Calculated properties

r2SCAN+rVV10 predicts that a Cl atom (bonded to 3 Ru of the surface; one of 2 alike) of reacted GaCl3 (split into ClGa (on Ru) and 2 × Cl (on Ru)) on Ru(0001) surface with a 1/4 ML p(2×2) oxygen adlayer in hcp hollow sites (surface concentration Γ = 0.99 nm⁻²) (remark: other products may be lower) has a shortest bond length Cl-Ru (to the surface) of 2.47 Å, a longest bond length Cl-Ru (to the surface) of 2.50 Å and a height above the adsorbate-free surface's top heavy atom of 0.9 Å.